trigonal VHfSSe$_{3}$ (No. 156), +2% uniaxial strain along [11-20], other dimensions held
functional: PBE+D3(BJ)
avg. NN distance r$_{NN}$: 2.534 Å
minimum first-shell coordination distance d$_{min}$ of Hf: 2.511 Å
longest Hf bond length in the first coordination shell: 2.656 Å

Na3ClI2 (P-3m1), +1.5% biaxial strain in the (0001) plane
functional: GW (G0W0@LDA)
calculated band gap E$_{g}$: 5.28 eV

monoclinic ordered Ga$_{0.5}$Al$_{1.5}$O$_{3}$ (No. 8)
functional: DFT-PBEsol
average volume per atom: 9.5 Å3/atom

monoclinic ordered NiGe$_{0.5}$Si$_{0.5}$ (No. 11)
functional: SevenNet-0 (machine-learned potential)
bulk modulus K: 148 GPa